We ran ωB97M-V/C-PCM//B3LYP-D4 on HF2⁻-induced Si–Si cleavage of SiH2(SiH3)-SiH3 in water (cluster model for Si) (4 further explicit waters, etchant at 1 mol/L, an alternative to the lowest path found, direct path with no adduct) (remark: this method missed its lab check) and found that its maximum Gibbs energy rise from the reactants or any minimum to a later transition state at 25 °C is 105.3 kJ/mol.
We ran r2SCAN-D4/SMD//B3LYP-D4 on the aqueous cleavage of the Ge-O bond of Ge(OH)F2-OSiH3 (a cluster model of SiGe's oxide) by H2O2 (keeping its O-O bond) (3 further explicit waters, etchant at 1 mol/L, associative path) (remark: this method missed its lab check; another of the molecules may react from a side branch more easily) and found that its Gibbs energy of activation at 25 °C taken as the largest increase from the reactants or any preceding minimum on or off the reaction path is 29.6 kJ/mol and its per-bond log10 TST rate (rate in s⁻¹) for 1 M etchant at T = 25 °C is 7.6.
We ran PBE0-D3(BJ)/SMD//B3LYP-D4 on the aqueous oxidation of the In-Sb bond of In(OH)2(H2O)-SbH2 (a cluster model of InSb) by Br2 (3 further explicit waters, etchant at 1 mol/L, multistep oxidation) (remark: this method missed its lab check; the metal has fewer neighbors than in many solids, so may react far more easily than its film; the metal may hold too few waters; ωB97M-V's barriers on metals are below measured ones) and found that its maximum Gibbs energy rise from the reactants or any minimum to a later transition state at 25 °C is 22.2 kJ/mol and its per-bond log10 TST rate (rate in s⁻¹) for 1 M etchant at T = 25 °C is 8.9.
We ran r2SCAN-D4/SMD//B3LYP-D4 on acidic Ta–O hydrolysis (cluster: TaO(OH)2-OTaO(OH)2, model for: Ta2O5, etchant: aq. H3O⁺) (6 further explicit waters, etchant at 1 mol/L, hydrolysis) (remark: this method missed its lab check; the metal has fewer neighbors than in many solids, so may react far more easily than its film; the metal may hold too few waters; ωB97M-V's barriers on metals are below measured ones; forms with a further bridge, which can be much lower, were left out) and found that its maximum Gibbs energy rise from the reactants or any minimum to a later transition state at 25 °C is 65.5 kJ/mol and its per-bond log10 TST rate (rate in s⁻¹) for 1 M etchant at T = 25 °C is 1.3.
When H3O⁺-mediated hydrolysis of the Ge-H bond of the GeH2(SiH3)-H cluster (model for SiGe) in water (3 further explicit waters, etchant at 1 mol/L, direct path with no adduct) is calculated with DLPNO-CCSD(T)/CBS//B3LYP-D4 plus ωB97M-V/SMD solvation (remark: this method missed its lab check; ωB97M-V's barriers for Ge and SiGe are far above those from measured etch rates), the maximum Gibbs energy rise from the reactants or any minimum to a later transition state at 25 °C is 157.5 kJ/mol and the per-bond log10 TST rate (rate in s⁻¹) for 1 M etchant at T = 25 °C is -14.8.
When the aqueous cleavage of the Si-C bond of SiF3-CH2SiH3 (a cluster model of SiC or SiCO) by water (helped by ethylenediamine) (3 further explicit waters, etchant at 1 mol/L, associative path) is calculated with r2SCAN-D4/SMD//B3LYP-D4 (remark: this method missed its lab check), the maximum Gibbs energy rise from the reactants or any minimum to a later transition state at 25 °C is 124.8 kJ/mol and the per-bond log10 TST rate (rate in s⁻¹) for 1 M etchant at T = 25 °C is -9.1.
We ran PBE0-D3(BJ)/SMD//B3LYP-D4 on the aqueous cleavage of the Si-Si bond of SiH3-SiH3 (a cluster model of silicon) by HF (6 further explicit waters, etchant at 1 mol/L, an alternative to the lowest path found, associative path) (remark: this method missed its lab check; rough, as a constrained structure stands in for a saddle) and found that its maximum Gibbs energy rise from the reactants or any minimum to a later transition state at 25 °C is 118.3 kJ/mol.
When the aqueous cleavage of the Si-N bond of SiCl(OH)2-NHSiH3 (a cluster model of nitride with leftover Cl) by HF with H3PO4 (3 further explicit waters, etchant at 1 mol/L, its parts already together, an alternative to the lowest path found, associative path) is calculated with LC-ωPBE-D3(BJ)/SMD//B3LYP-D4 (remark: this method missed its lab check; ωB97M-V's Si-N barriers are far below those from measured etch rates), the maximum Gibbs energy rise from the reactants or any minimum to a later transition state at 25 °C is 50.5 kJ/mol.
We ran r2SCAN-D4/SMD//B3LYP-D4 on the aqueous cleavage of the Ge-O bond of Ge(OH)-OGeOH (a cluster model of GeO) by OH⁻ (3 further explicit waters, etchant at 1 mol/L, associative path) (remark: this method missed its lab check) and found that its maximum Gibbs energy rise from the reactants or any minimum to a later transition state at 25 °C is 69.9 kJ/mol and its per-bond log10 TST rate (rate in s⁻¹) for 1 M etchant at T = 25 °C is 0.6.
When the aqueous cleavage of the Hf-N bond of HfF3-NHHf(OH)3 (a cluster model of the oxidised surface of a nitride of Hf) by H2O2 (keeping its O-O bond) (3 further explicit waters, etchant at 1 mol/L, a path on which the metal first binds the new group) is calculated with PBE0-D3(BJ)/SMD//B3LYP-D4 (remark: this method missed its lab check; the metal has fewer neighbors than in many solids, so may react far more easily than its film; the metal may hold too few waters; ωB97M-V's barriers on metals are below measured ones; forms with a further bridge, which can be much lower, were left out), the maximum Gibbs energy rise from the reactants or any minimum to a later transition state at 25 °C is 62.9 kJ/mol and the per-bond log10 TST rate (rate in s⁻¹) for 1 M etchant at T = 25 °C is 1.8.
We ran ωB97M-V/C-PCM//B3LYP-D4 on the aqueous oxidation of the Si-Si bond of SiH(OH)2-SiH3 (a cluster model of silicon) by H2O2 with F⁻ (3 further explicit waters, etchant at 1 mol/L, its parts already together, multistep oxidation) (remark: this method missed its lab check) and found that its maximum Gibbs energy rise from the reactants or any minimum to a later transition state at 25 °C is 57.8 kJ/mol and its log10 of the per-bond transition state theory rate in s⁻¹ at 25 °C with 1 M preformed etchant complex is 2.7.
When the aqueous cleavage of the Si-N bond of SiCl(OH)2-NHSiH3 (a cluster model of nitride with leftover Cl) by HF2⁻ with NH4⁺ (3 further explicit waters, etchant at 1 mol/L, its parts already together, associative path) is calculated with ωB97M-V/C-PCM//B3LYP-D4 (remark: this method missed its lab check; ωB97M-V's Si-N barriers are far below those from measured etch rates), the maximum Gibbs energy rise from the reactants or any minimum to a later transition state at 25 °C is 37.8 kJ/mol and the log10 of the per-bond transition state theory rate in s⁻¹ at 25 °C with 1 M preformed etchant complex is 6.2.
When HF-mediated Si–Ge bond scission in the SiGe model cluster Si(GeH3)(OH)2-GeH3 in water (2 further explicit waters, etchant at 1 mol/L, an alternative to the lowest path found, associative path) is calculated with r2SCAN-D4/SMD//B3LYP-D4 (remark: this method missed its lab check; ωB97M-V's barriers for Ge and SiGe are far above those from measured etch rates), the maximum Gibbs energy rise from the reactants or any minimum to a later transition state at 25 °C is 62.0 kJ/mol.
We ran PBE0-D3(BJ)/SMD//B3LYP-D4 on OH⁻-induced Si–Si cleavage of SiH(SiH3)2-SiH3 in water (cluster model for Si) (4 further explicit waters, etchant at 1 mol/L, associative path) (remark: this method missed its lab check) and found that its maximum Gibbs energy rise from the reactants or any minimum to a later transition state at 25 °C is 63.6 kJ/mol and its per-bond log10 TST rate (rate in s⁻¹) for 1 M etchant at T = 25 °C is 1.7.
When the wet-etch step in which aqueous HF2⁻ breaks the Si-N bond of the SiCN cluster model SiF3-NHSi(CH3)3 (3 further explicit waters, etchant at 1 mol/L, an alternative to the lowest path found, associative path) is calculated with LC-ωPBE-D3(BJ)/SMD//B3LYP-D4 (remark: this method missed its lab check; rough, as a constrained structure stands in for a saddle; ωB97M-V's Si-N barriers are far below those from measured etch rates), the maximum Gibbs energy rise from the reactants or any minimum to a later transition state at 25 °C is 41.5 kJ/mol.
When HF-mediated Ga–As bond scission in the GaAs model cluster Ga(OH)2(H2O)-AsH2 in water (6 further explicit waters, etchant at 1 mol/L, an alternative to the lowest path found, a path on which the metal first binds the new group) is calculated with ωB97M-V/SMD//B3LYP-D4 (remark: this method missed its lab check; the metal has fewer neighbors than in many solids, so may react far more easily than its film; the metal may hold too few waters; ωB97M-V's barriers on metals are below measured ones), the maximum Gibbs energy rise from the reactants or any minimum to a later transition state at 25 °C is 84.2 kJ/mol.